Calculated properties

| crystal | symmetry | method | lowest optical phonon at the zone centre (negative if imaginary) [cm⁻¹] |
|---|---|---|---|
| TiCuAl4 | Amm2 | EAM (force field) | 133.4 |